Simulation summary

DFT (PBEsol) gives MnFeCo4Ni4 (Pmm2) (remark: doubtful) a net magnetic moment of 0.86 μB per atom.